Computed values

crystal & symmetry & method & absorption of a small sphere in water (400 to 700 nm) [μm²/μm³] & absorption of a small sphere in water (700 to 1350 nm) [μm²/μm³] \\
\hline
LaRh$_{2}$GaSi & P4/nmm & r2SCAN meta-GGA & 17 & 6.3 \\